Simulation summary

Within PET-MAD-S 1.6 (machine-learned potential), orthorhombic ordered Mo0.5W0.5Rh2Cu (Cmmm) is found to have a bulk elastic modulus of 235 GPa.

Within PET-MAD-S 1.6 (machine-learned potential), rhombohedral ordered Ge0.5Si3.5C (R3m) is found to have a bulk elastic modulus of 109 GPa.

hexagonal Fe3GaZn2 (P6/mmm) was studied in DFT-PBEsol (remark: not the ground state), where its bulk elastic modulus equals 100 GPa.

hexagonal La2AgNiSb2 (P-6m2) was studied in PET-OMat-S (machine-learned potential), where its bulk elastic modulus equals 70 GPa.

orthorhombic ordered Si0.5Ge0.5 (I2_12_12_1) was studied in PET-OMAD-S (machine-learned potential), where its bulk elastic modulus equals 76 GPa.

TiPdAl (P63/mmc) was studied in DFT-PBEsol, where its bulk elastic modulus equals 151 GPa.

Within DFT-PBEsol, tetragonal ZnIn2SnN4 (I-4) is found to have a bulk elastic modulus of 143 GPa.

trigonal BaHfAs2O8 (P-3) was studied in MACE-MPA-0+D3(BJ) (machine-learned potential), where its bulk elastic modulus equals 38 GPa.

Within HISS, orthorhombic Ta2Ni2Sn (Cmmm) is found to have a bulk elastic modulus of 197 GPa.

trigonal TiVBr6 (P-31m) was studied in HSE06+D3(BJ), where its bulk elastic modulus equals 17 GPa.

tetragonal CaPt3B (P4mm) was studied in DFT-PBEsol, where its bulk elastic modulus equals 178 GPa.

Within rigid-ion Morse (force field), rhombohedral ordered Ba0.5Sr0.5ZrO3 (R3) is found to have a bulk elastic modulus of 108 GPa.

Ag2CuSbSe4 (I-4) was studied in DFT-PBEsol, where its bulk elastic modulus equals 59 GPa.

Within DFT-PBEsol, triclinic ordered SrInAlTe2.5Se1.5 (P1) is found to have a bulk elastic modulus of 27 GPa.

orthorhombic Co9Al2Ga (Immm) was studied in DFT-r2SCAN, where its bulk elastic modulus equals 185 GPa.

cubic RhNiAl2 (Fm-3m) was studied in DFT-PBEsol, where its bulk elastic modulus equals 189 GPa.

trigonal Zn3STe2 (P-3m1) was studied in DFT-PBEsol, where its bulk elastic modulus equals 73 GPa.

tetragonal CaGeC (P4/nmm) was studied in DFT-PBEsol, where its bulk elastic modulus equals 63 GPa.

WIn2BiO8 (Cmmm) was studied in DFT-PBEsol, where its bulk elastic modulus equals 162 GPa.

Within DFT-PBEsol, rhombohedral RbK2ScCl6 (R-3) is found to have a bulk elastic modulus of 16 GPa.

rhombohedral In4BAs5 (R3m) was studied in PET-OMat-S (machine-learned potential), where its bulk elastic modulus equals 54 GPa.

Within DFT-PBEsol, trigonal CaMgRh2Ge2 (P-3m1) is found to have a bulk elastic modulus of 84 GPa.

Within DFT-PBEsol, InSnI3 (C2/m) is found to have a bulk elastic modulus of 13 GPa.

orthorhombic Ca3In2Al (Cmmm) was studied in DFT-PBEsol, where its bulk elastic modulus equals 39 GPa.

Within DFT-PBEsol, tetragonal TiNbMoCu5 (P4/mmm) is found to have a bulk elastic modulus of 180 GPa.

tetragonal MgZrGa2 (P4/mmm) was studied in PET-OMAD-S (machine-learned potential), where its bulk elastic modulus equals 78 GPa.

TaW2Nb (C2/m) was studied in DFT-PBEsol, where its bulk elastic modulus equals 257 GPa.

tetragonal PdAl2Se4 (P-42m) was studied in PET-OMAD-S (machine-learned potential), where its bulk elastic modulus equals 41 GPa.

orthorhombic ordered Hf0.5Ti2.5In (Cmmm) was studied in DFT-PBEsol, where its bulk elastic modulus equals 115 GPa.

Within DFT-PBEsol, orthorhombic Y2Se2Te (Immm) is found to have a bulk elastic modulus of 41 GPa.

HfIrPdIn (F-43m) was studied in DFT-HSE06, where its bulk elastic modulus equals 184 GPa.

orthorhombic Pt4AgTi5 (Pmmm) was studied in EAM (force field), where its bulk elastic modulus equals 137 GPa.